DFT results

Formula & Symmetry & Case & Functional & Remark & Result \\
\hline
hexagonal Y4SnN2S & P-6m2 & neutral N vacancy (V(N)), 32-atom cell, from the pure elements & hybrid DFT (HSE06) & doubtful: it includes the strain energy of another functional's geometry & formation energy 4.41 eV \\
B-Ta2O5 & C2/c & (001) surface, 13.4 Å film & DFT (r2SCAN) & - & ionization potential 8.77 eV \\
monoclinic SrMg8Zn4 & C2/m & neutral Mg-on-Zn antisite (Mg(Zn)), 26-atom cell & optB88-vdW & doubtful & density of states within about 0.4 eV of the Fermi level 0.391 states/eV per atom \\
tetragonal Ta2MnFe & P4/mmm & (110) face, 4.3 Å film & hybrid DFT (HSE06) & - & calculated band gap 0.00 eV \\
orthorhombic BaAg2SiSe2Te2 & Fmm2 & (110) face, 3.6 Å film & DFT (r2SCAN) & - & surface energy 0.25 J/m2 \\
orthorhombic Cu2ZnO3 & Pmmn & (100) face, 3.9 Å film & DFT-PBEsol & - & electron affinity 5.39 eV \\
rhombohedral cadmium carbodiimide & R-3m & Sn-for-Cd substitution (Sn(Cd)), 1 in 8 & vdW-DF-C09 & doubtful: it includes the strain energy of another functional's geometry & substitution energy 0.56 eV \\
Ni8Ga2Sb & - & (001) film, about 11 Å thick (on the ordered crystal's own axes) & hybrid DFT (HSE06) & - & work function 4.45 eV \\
orthorhombic Mn2SnS4 & Cmmm & - & BLYP & - & calculated gap between filled and empty levels 0.080 eV \\
Ba3In4Ge2 & C2/m & neutral In vacancy (next to 1 Ge and 2 In), 27-atom cell, from the pure elements & DFT-PBEsol & - & formation energy 1.17 eV \\
Ba2Au3Sn4As & P-4m2 & neutral Au-on-Sn antisite (site 1 of 3), 30-atom cell, from the pure elements & SG4 & doubtful: it includes the strain energy of another functional's geometry & formation energy 0.99 eV \\
Cu8Si & I4/mmm & (100) surface, 11.3 Å film & DFT-PBEsol & - & surface energy 1.83 J/m2 \\